When NiCuAl2 (P-6m2, no. 187) is calculated with EAM (force field) (remark: doubtful: it relaxed to a cell whose proportions differ from the given one's by over 8%), the volume per atom is 14 Å³ per atom.

When HfThF8 (I-4m2, no. 119) is calculated with r2SCAN meta-GGA, the E_f is -4.2 eV/atom.